Calculated properties

We ran HISS on vacant O site near the boundary between non-crystalline HfO₂ and non-crystalline Al₂O₃ (distance to interface 2 = 4.1 Å, in a-HfO₂, Hf coordination number 3) (remark: one site in one model; the glass itself may hold the carrier; a lower structure may be missing; the same calculation in HSE06 missed its lab check) and found that its E(+2/+1) − EV, with EV of amorphous HfO₂ is 5.42 eV.

When extra H atom at an interstitial site near the amorphous HfO₂/amorphous SiO₂ interface (distance to interface 2 = 0.4 Å, in a-SiO₂, CN(O) = 1 at q = +1, CN(Si) = 1 at q = -1) is calculated with r2SCAN (remark: one site in one model; a metastable level in HSE06; the H stays a proton, with its electrons on the stack's own atoms; the same calculation in HSE06 missed its lab check), the E(+1/0) − EV, with EV of amorphous HfO₂ is 4.24 eV.

When extra O atom at an interstitial site near the amorphous HfO₂/amorphous InGaZn₄O₇ interface (3.1 Å into the amorphous InGaZn4O7 from interface 1, bonded to 1 Ga + 1 In + 2 Zn at charge 0, bonded to 1 Ga + 1 In + 2 Zn at charge -2) is calculated with HSE06 (remark: one site in one model; a metastable level; the glass itself may hold the carrier; includes a wider rearrangement of the stack; this method missed its lab check), the E(-1/-2) − EV, with EV of amorphous HfO₂ is 1.34 eV and the (-1/-2) charge transition level below the CBM of amorphous HfO₂ is 4.21 eV.

When interstitial H near the interface of HfO2 on Si(001) (0.3 Å into the Si from interface 1, the upper (001) face of Si against HfO2, bonded to 1 O at charge +1, bonded to 2 Hf at charge -1) is calculated with HSE06 (remark: one site in one model; one charge is only metastable; a lower state of another sort isn't counted; its depth differs with its charge; this method missed its lab check), the E(0/-1) − EV, with EV of amorphous HfO₂ is 1.95 eV and the (0/-1) charge transition level below the CBM of amorphous HfO₂ is 3.61 eV.

We ran HSE06 on extra H atom at an interstitial site near the amorphous HfO₂/amorphous In₂O₃ interface (distance to interface 2 = 5.4 Å, in a-HfO₂, CN(O) = 1 at q = +1, CN(Hf) = 2 at q = -1) (remark: one site in one model; one charge is only metastable; this method missed its lab check) and found that its E(+1/-1) − EV, with EV of amorphous HfO₂ is 3.48 eV and its (+1/-1) charge transition level below the CBM of amorphous HfO₂ is 2.07 eV.

We ran HSE06 on Hf-site Si near the a-HfO₂/a-InGaZnO₄ interface (distance to interface 2 = 2.5 Å, in a-HfO₂, O coordination number 6) (remark: one site in one model; a metastable level; the glass itself may hold the carrier; includes a wider rearrangement of the stack; this method missed its lab check) and found that its E(+1/0) − EV, with EV of amorphous HfO₂ is 0.43 eV and its (+1/0) charge transition level below the CBM of amorphous HfO₂ is 5.13 eV.